Computed values

formula & space group & functional & computed E$_{g}$ (direct) [eV] \\
\hline
Be$_{3}$PbS$_{4}$ & P$\bar{4}$3m, No. 215 & DD-r2SCANH & 2.425 \\